DFT results

[r2SCAN meta-GGA] NiTbSi2 in Cmcm: orbital-resolved DOS at EF for Tb 5d (eV⁻¹ per Tb atom) = 0.49, orbital-resolved DOS at EF for Ni 3d (eV⁻¹ per Ni atom) = 0.33, orbital-resolved DOS at EF for Si 3p (eV⁻¹ per Si atom) = 0.19
[r2SCAN+rVV10] YScIn2Te4 in P2/m: orbital-resolved DOS at EF for Y 4d (eV⁻¹ per Y atom) = 0.13, orbital-resolved DOS at EF for Sc 3d (eV⁻¹ per Sc atom) = 0.29, orbital-resolved DOS at EF for In 5s (eV⁻¹ per In atom) = 0.010, orbital-resolved DOS at EF for In 5p (eV⁻¹ per In atom) = 0.005, orbital-resolved DOS at EF for Te 5s (eV⁻¹ per Te atom) = 0.001, orbital-resolved DOS at EF for Te 5p (eV⁻¹ per Te atom) = 0.015
[r2SCAN meta-GGA] Ca2Sr5 in C2/m: orbital-resolved DOS at EF for Sr 4d (eV⁻¹ per Sr atom) = 0.73, orbital-resolved DOS at EF for Ca 3d (eV⁻¹ per Ca atom) = 0.45
[r2SCAN+rVV10] Ba2NiRhBi4 in Amm2: orbital-resolved DOS at EF for Ba 5d (eV⁻¹ per Ba atom) = 0.25, orbital-resolved DOS at EF for Ni 3d (eV⁻¹ per Ni atom) = 0.58, orbital-resolved DOS at EF for Rh 4d (eV⁻¹ per Rh atom) = 0.51, orbital-resolved DOS at EF for Bi 6s (eV⁻¹ per Bi atom) = 0.028, orbital-resolved DOS at EF for Bi 6p (eV⁻¹ per Bi atom) = 0.34
[r2SCAN meta-GGA] SnGaRh4Mg2 in P4/mmm: orbital-resolved DOS at EF for Rh 4d (eV⁻¹ per Rh atom) = 0.26, orbital-resolved DOS at EF for Ga 4s (eV⁻¹ per Ga atom) = 0.027, orbital-resolved DOS at EF for Ga 4p (eV⁻¹ per Ga atom) = 0.12, orbital-resolved DOS at EF for Sn 5s (eV⁻¹ per Sn atom) = 0.028, orbital-resolved DOS at EF for Sn 5p (eV⁻¹ per Sn atom) = 0.14
[r2SCAN meta-GGA] PtMnLi2O6 in C2: orbital-resolved DOS at EF for Mn 3d (eV⁻¹ per Mn atom) = 0.15, orbital-resolved DOS at EF for Pt 5d (eV⁻¹ per Pt atom) = 0.58, orbital-resolved DOS at EF for O 2p (eV⁻¹ per O atom) = 0.23
[r2SCAN meta-GGA] Sn5Al4Li9 in P-3m1: orbital-resolved DOS at EF for Al 3p (eV⁻¹ per Al atom) = 0.20, orbital-resolved DOS at EF for Sn 5s (eV⁻¹ per Sn atom) = 0.078, orbital-resolved DOS at EF for Sn 5p (eV⁻¹ per Sn atom) = 0.22
[r2SCAN meta-GGA] MoW14Nb in Cmmm: orbital-resolved DOS at EF for Nb 4d (eV⁻¹ per Nb atom) = 0.28, orbital-resolved DOS at EF for W 5d (eV⁻¹ per W atom) = 0.28, orbital-resolved DOS at EF for Mo 4d (eV⁻¹ per Mo atom) = 0.33